{"compound": "α-cristobalite SiO₂(101) surface with 4.9 single silanol groups per nm²", "system": "band of the bend of OH bonded to Hf and Si (one mode per cell) at the reacting site after the step O-HfCl3* + H2 → O-HfHCl2* + HCl (earlier: HfCl4 binds at O-H and loses Cl as HCl), simulation cell of 1.6 nm²", "method": "r2SCAN+rVV10", "remark": "such values missed their lab check in r2SCAN+rVV10; the product may have lower forms", "harmonic normal-mode frequency [cm-1]": 1103}